Computed values

With PBEsol, we obtain for a (001)-oriented surface of ε-Au$_3$In (10.3-Å-thick slab) a γ$_{surf}$ of 0.77 J m-2.

Calculations on a (010)-oriented surface of carborundum (space group Amm2) (15.7-Å-thick slab) with Tersoff (force field) (remark: doubtful: the reference from which the result counts may be unsound) yield a γ$_{surf}$ of 0.47 J m-2. As measured, SiC (phase not stated) has a mean surface energy of 2.8 J/m² (ceramic).

Calculations on a (100)-oriented surface of BaMgAuGa$_2$ (space group Imm2) (4.5-Å-thick slab) with PET-OMAD-S (machine-learned potential) yield a γ$_{surf}$ of 0.69 J m-2.

Calculations on a (100)-oriented surface of ZrRuPdGa (space group I$\bar{4}$m2) (6.3-Å-thick slab) with HSEsol (remark: doubtful: it includes the strain energy of another functional's geometry) yield a γ$_{surf}$ of 2.26 J m-2.

With SOGGA, we obtain for a (101)-oriented surface of Ca$_3$La$_4$ (space group I4/mmm) (7.4-Å-thick slab) (remark: doubtful: it includes the strain energy of another functional's geometry) a γ$_{surf}$ of 0.77 J m-2.

With PBEsol, we obtain for a (100)-oriented surface of LaIr$_2$Al$_2$ (space group P4/nmm) (10.7-Å-thick slab) a γ$_{surf}$ of 1.69 J m-2.

Calculations on a (110)-oriented surface of full-Heusler CrCo$_2$Ge (6.0-Å-thick slab) with r2SCAN (remark: doubtful: it includes the strain energy of another functional's geometry) yield a γ$_{surf}$ of 2.29 J m-2.

Calculations on a (100)-oriented surface of Cu$_5$Ge (space group C2/m) (3.8-Å-thick slab) with SG4 (remark: doubtful: it includes the strain energy of another functional's geometry) yield a γ$_{surf}$ of 1.79 J m-2.

Calculations on a (010)-oriented surface of CoCuInBi (space group Pmc2$_1$) (16.4-Å-thick slab) with PBEsol yield a γ$_{surf}$ of 0.59 J m-2.

Calculations on a (100)-oriented surface of Cu$_2$AlTeSe$_2$ (space group Cmc2$_1$) (11.8-Å-thick slab) with r2SCAN yield a γ$_{surf}$ of 0.34 J m-2.

With HSE12, we obtain for a (001)-oriented surface of NbPtSi (space group Pnma) (7.4-Å-thick slab) (remark: doubtful: it includes the strain energy of another functional's geometry) a γ$_{surf}$ of 2.51 J m-2.

With r2SCAN, we obtain for a (11$\bar{2}$0)-oriented surface of CoCu$_5$Al (space group R3m) (6.4-Å-thick slab) a γ$_{surf}$ of 1.62 J m-2.

With r2SCAN, we obtain for a (110)-oriented surface of MgLaAgIn (space group F$\bar{4}$3m) (7.7-Å-thick slab) a γ$_{surf}$ of 0.83 J m-2.

Calculations on a (11$\bar{2}$0)-oriented surface of K$_2$Hg$_2$AsSb (space group P3m1) (7.0-Å-thick slab) with PBEsol yield a γ$_{surf}$ of 0.37 J m-2.

Calculations on the (101) surface of MgV2Ir3 (space group P4/mmm) (8.2 Å film) with HISS (remark: doubtful: it includes the strain energy of another functional's geometry) yield a γ$_{surf}$ of 2.41 J m-2.

Calculations on a (10$\bar{1}$0)-oriented surface of CoIn$_6$Bi$_2$ (space group P$\bar{6}$2m) (6.9-Å-thick slab) with r2SCAN yield a γ$_{surf}$ of 0.34 J m-2.

With LDA, we obtain for a (001)-oriented surface of ordered Sr$_{0.8}$Ca$_{0.2}$O (space group I4/m) (5.1-Å-thick slab) (remark: doubtful: it includes the strain energy of another functional's geometry) a γ$_{surf}$ of 0.67 J m-2.

With optB88-vdW, we obtain for the (11-20) surface of SrGeF6 (space group R-3m) (10.7 Å film) a γ$_{surf}$ of 0.46 J m-2.

With r²SCAN+rVV10, we obtain for a (110)-oriented surface of Ta$_5$Pd (space group P4/mmm) (9.3-Å-thick slab) a γ$_{surf}$ of 2.82 J m-2.

Calculations on a (100)-oriented surface of CeCoGe$_3$ (space group I4mm) (6.4-Å-thick slab) with PBEsol yield a γ$_{surf}$ of 1.26 J m-2.

With r2SCAN, we obtain for a (100)-oriented surface of Mg$_3$Ru (space group I4/mmm) (6.1-Å-thick slab) (remark: doubtful: the cell's symmetry or starting geometry may have kept it from a lower structure) a γ$_{surf}$ of 1.14 J m-2.

With r2SCAN, we obtain for the (110) surface of Pt3Ni7 (space group C2/m) (14.0 Å film) a γ$_{surf}$ of 2.35 J m-2.

With TM, we obtain for a (110)-oriented surface of Hf$_3$Zr$_2$N$_4$ (space group C2/m) (12.1-Å-thick slab) (remark: doubtful: it includes the strain energy of another functional's geometry) a γ$_{surf}$ of 2.96 J m-2.

Calculations on the (110) surface of VCrMnSi (space group F-43m) (8.0 Å film) with PBEsol (remark: doubtful) yield a γ$_{surf}$ of 2.80 J m-2.